Task: estimate the HSE06 hybrid DFT result for Sc,Cl-codoped polar orthorhombic Hf0.5Zr0.5O2 (Pca2₁) with Sc on 6.25% of cation sites and Cl on 3.12% of anion sites (stress-free, Hf15Zr15Sc2O62Cl2 SQS supercell, one configuration).
Answer: mean static dielectric constant at fixed strain 23.8, static dielectric constant for E ∥ a (long axis), clamped cell 20.5, static relative permittivity εr along the b axis at constant strain 24.9 and static dielectric constant along the polar c axis at fixed strain 25.9

Q: What does DD-PBE0 on HSE06 geometries give for a complex of a vanadium substitutional on Si and a Cl substitutional on C in 4H-carborundum (4H polytype, charge +3, spin 1/2, on the quasi-cubic site of C and the quasi-cubic site of Si, about Cs symmetry, nucleus: Si with 4 C at 1.87 to 1.90 Å, 3.21 Å from the atom with the most spin, mean of 2 alike)?
A: The ∫(ρ↑ − ρ↓) dV over the atom's Voronoi cell is 0.003 electrons.

Q: What does transition-state theory on r²SCAN+rVV10 give for isolated Mn(ads) at step B (triangular microfacet) of Os(0001) (remark: this method missed its lab check on barriers)?
A: The rate constant k(25 °C) per path for descent of the step by hopping is 850 s⁻¹, the rate constant k(100 °C) per path for descent of the step by hopping is 68000 s⁻¹, the rate constant k(250 °C) per path for descent of the step by hopping is 1e+07 s⁻¹ and the rate constant k(400 °C) per path for descent of the step by hopping is 1.6e+08 s⁻¹.

Task: estimate the DFT (PBEsol) result for interstitial Zr in theta-Al2O3 (C2/m) (in the lowest form on its migration path) (remark: a rival form or path lies close; not checked against measurements).
Answer: lowest principal elastic dipole moment at charge +2 and EF = Ev (positive sign: defect expands the lattice) 23.4 eV, intermediate principal value of the elastic dipole tensor (positive = expansive) for charge state +2, Fermi level at the VBM 29.7 eV and largest principal value of the elastic dipole tensor in charge state +2 with the Fermi level at the VBM (positive for lattice expansion) 33.8 eV

Task: estimate the B3LYP-D4/C-PCM result for the transition state in the aqueous cleavage of the Si-H bond of SiH3-H by acid hydrolysis with H3O⁺ (3 further explicit waters, etchant at 1 mol/L, direct path with no adduct; at this point: Si-O forms, Si-H breaks and 3 H transfers).
Answer: Si–H distance to the leaving group 1.706 angstrom, magnitude of the unstable-mode frequency 835 1/cm, length of the forming Si–O bond 1.964 angstrom and entering group–reaction centre–leaving group angle 177 °

Q: What does rev-vdW-DF2 give for crystalline Bi(O2CCF3)3 (molecules joined by long bonds, space group P21/c, 4 formula units per primitive cell)?
A: The mean bond length ⟨d(Bi–O)⟩ is 2.407 angstrom, the minimum intermolecular F–C distance is 2.98 angstrom, the minimum intermolecular O–C distance is 3.11 angstrom, the minimum intermolecular F–O distance is 2.83 angstrom and the minimum intermolecular Bi–O distance is 2.41 angstrom.

Q: What does RPBE//r²SCAN+rVV10 give for GaN(10-10) (one NH2 per top Ga, one H per top N) after HCl adsorption of 1.0 nm⁻² (0.99 nm^2 surface supercell)?
A: The shift of the vacuum level from the unmodified surface, relative to the potential deep in the slab is 0.79 eV.

Task: estimate the PBEsol ΔSCF on r²SCAN+rVV10 geometries result for a P atom (in Cl2P; bonded to 2 Cl, and to Ti of the surface) of reacted PCl3 (split into Cl2P (on Ti) and Cl (on Ti)) on pristine TiN(100) (adsorbate coverage of 0.86 per nm²) (remark: not checked against measurements; other products may be lower).
Answer: shift in P 2p3/2 core ionisation energy (binding energy plus adsorbate-free surface work function) relative to phosphorus attached to 3 Cl in PCl3 gas -6.56 eV

Task: estimate the DFT-LDA result for a vertically stacked bilayer of HfSSe over HfS2 (HfSSe ordered S-Hf-Se from below) in AbC BcA stacking (stacking written from the bottom layer up, anion sites capitalized, lattice mismatch fully accommodated by strain) (remark: not checked against measurements).
Answer: relative energy with respect to AbC AbC stacking 35.91 meV per unit cell, spacing of the atomic planes bounding the van der Waals gap 2.990 angstrom, electrostatic potential offset between vacuum plateaus (top minus bottom) -32.5 mV, interlayer shear mode frequency in the rigid-layer approximation 7.5 1/cm and rigid-layer breathing mode frequency 29.3 1/cm

Q: What does RPBE give for the isolated Fe adatom on Ag(111) at an A step (square microfacet) (remark: the same calculation in r2SCAN+rVV10 missed its lab check on barriers)?
A: The Ea for hopping on the upper terrace is 0.075 eV, the migration barrier along the step bottom, by hopping is 0.325 eV, the step-edge crossing barrier for a downward hop, referenced to the adatom at the upper edge is 0.448 eV, the Ehrlich–Schwöbel barrier via hopping (saddle-point energy at the step minus that on the terrace) is 0.381 eV, the descent saddle-point energy for the exchange mechanism, relative to the upper-edge adsorption site is 0.162 eV and the ES barrier for descent by exchange, E_saddle(step) − E_saddle(terrace) is 0.094 eV.

Q: What does r²SCAN with HSE06 band edges give for Co(Si) in silicon carbodiimide nitride (Si2CN4) (Aea2) (remark: less sure for a partly filled d or f shell; the host's gap may be too narrow; this method missed its lab check)?
A: The (+/0) defect level above the top of the valence band is 0.56 eV, the donor ionization energy (+/0) is 5.21 eV, the acceptor ionization energy (0/-) is 1.58 eV, the (0/-) defect level below the bottom of the conduction band is 4.20 eV, the (-/2-) defect level above the top of the valence band is 3.22 eV and the (-/2-) defect level below the bottom of the conduction band is 2.55 eV.

Q: What does r²SCAN+rVV10 on rev-vdW-DF2 geometries give for an ordered monolayer of the alkene C12H7F17 (Ge-H* + R-CH=CH2 → Ge-CH2CH2R*, R = 1H,1H,2H,2H-perfluorodecyl) on hydrogen-terminated germanium (111) surface with a single hydrogen atom on every outermost germanium atom (molecules packed at 3.61 per nm², 2 to a cell) (remark: not checked against measurements)?
A: The ΔE_rxn per molecule (vs uncoated surface + gas, negative if favourable) is -2.23 eV.